DFT results

| Crystal | Space group | System | Method | Remark | Result |
|---|---|---|---|---|---|
| Fe6GaGe | #187 | neutral Ge-on-Fe antisite (site 2 of 2), 24-atom simulation cell, with respect to the elemental phases | DFT-PBEsol | - | defect formation energy 0.6 eV |
| Mg4NiO5 | C2/m | (100) surface, 17.1 Å film | DFT-HSE06 | - | electron affinity 3.6 eV |
| (110) Sc8AgGa2 surface | #12 | 13.3 Å thick film | DFT-PBEsol | - | surface energy 1.5 J/m2 |
| (100) Fe2Pd8Ag surface | #12 | 6.6 Å thick film | DFT-HSE06 | - | net moment 0.9 μB/atom |
| (11-20) Mg2LaAs2 surface | #164 | 10.9 Å thick film | DFT-PBEsol | - | surface energy 0.9 J/m2 |
| Ga2AlInSe6 | Cm | - | r2SCAN+D3(BJ) | - | energy of formation -0.8 eV/atom |
| ZrCoNiZn | F-43m | - | DFT-HSE06 | - | density of states within about 0.4 eV of the Fermi level 0.576 states/eV per atom |
| Ti3N | #167 | - | DFT-HSE06 | - | density of states within about 0.4 eV of the Fermi level 0.496 states/eV per atom |
| Y2Pt4Ga3Si | #21 | Pb at the Ga position (4-fold site), 1 out of 9 | DFT-PBEsol | doubtful: it relaxed to a cell whose proportions differ from the given one's by over 8% | substitution energy 2.4 eV |
| Au3CuSn3 | #148 | - | vdW-DF3-opt1 | - | calculated band gap 0.0 eV |
| ScIr2Ga4 | R-3m | (0001) surface, 13.8 Å film | DFT-PBEsol | - | surface energy 1.5 J/m2 |
| NaLiBe2Sb2 | P4mm | - | DFT-HSE06 | - | energy of mixing from NaBeSb and LiBeSb in the P4/nmm structure 16.71 meV/atom |
| La3Pd2NiSn3 | P-62m | (10-10) surface, 6.6 Å film | r2SCAN+rVV10 | - | work function 2.7 eV |
| (10-10) Y3Pt2AgIn3 surface | #189 | 13.3 Å thick film | DFT-r2SCAN | - | work function 3.5 eV |
| Sc2TaNbO8 | #8 | - | DFT-PBEsol | doubtful | hole mass (harmonic mean over directions) 6.994 m_e |
| IrSbTe | P213 | - | DFT-HSE06 | - | volume 22 Å³/atom |
| NiAl2 | #71 | - | TM | - | density of states within about 0.2 eV of the Fermi level 0.275 states/eV per atom; mean Fermi velocity 7.347 10⁵ m/s |
| In2PAs | #160 | S at the P position (site 1 of 4), 1 out of 12 | DFT-r2SCAN | - | substitution energy 0.2 eV |
| Ni6In2N | #225 | - | PBEsol+DMFT | - | largest lasting moment of a d shell in the paramagnet 0.066 μB; largest instantaneous moment of a d shell 1.024 μB |
| MgCd3S2Se2 | Fmm2 | As substituting for S, 1 in 8 | DD-r2SCANH | - | calculated gap between filled and empty levels 1.236 eV; net spin moment of the cell 1 μB; largest spin moment on one atom 0.428 μB |
| MnAu4Al2 | #139 | neutral Mn vacancy defect, periodic cell with 28 atoms | DFT-PBEsol | - | mean outward shift of the defect site's first shell of neighbours -0.038 Å; largest shift of a host atom 0.057 Å |
| Li8TeSe3O16 | P2 | - | SOGGA | doubtful | hole mass (harmonic mean over directions) 3.196 m_e |
| NbRh2Al | #123 | - | DFT-r2SCAN | - | lattice constant a 2.888 Å; lattice constant c 6.925 Å |
| ZrCuSn | #62 | - | DFT-PBEsol | - | volume 18 Å³/atom |